Calculated properties

An In atom (bonded to 5 O at 2.06 to 2.23 Å) in low-density amorphous InGaZnO4 (4.75 g/cm³) (defect-free, quenched sample 1) was studied in HSE06 on r2SCAN geometries (remark: such values missed their lab check, which had only other elements; a learned potential made the glass), where its C_Q (e²qQ/h) of ¹¹⁵In equals 453 MHz.